First-principles data

1. O5 Ta1 V1 in Pmc21, +1.5% biaxial strain in the (001) plane: PBEsol lattice parameter along the a axis 3.446 Å, lattice parameter b 11.84 Å, cell parameter along the c axis 5.428 Å, density 4.677 g/cm^3, average nearest-neighbor distance 1.773 Å, minimum first-shell coordination distance d_min of Ta 1.828 Å
2. ordered Ti0.8Zr0.2Fe in P4/mmm: PBEsol lowest optical phonon frequency at Γ (imaginary shown as negative) 65.86 cm-1
3. Ta5 W3 in P4/mmm, -0.8% uniaxial strain along [001]: r2SCAN ⟨ε_⊥⟩ 0.290 %
4. Be4 Hg1 Se1 Te4 in Cm, at 4.5 GPa: B1WC calculated bandgap 1.6 eV